DFT results

With dielectric-dependent r²SCAN hybrid on r²SCAN geometries, we obtain for the undissociated screw dislocation in AsGa [F-43m, #216] (Burgers vector 1/2⟨110⟩, line along ⟨110⟩, core structure: shuffle set, in the middle of a six-membered ring, dipole array with cores 20 Å apart) (remark: not checked against measurements) a dislocation line energy (core + elastic) of 0.869 eV/Å.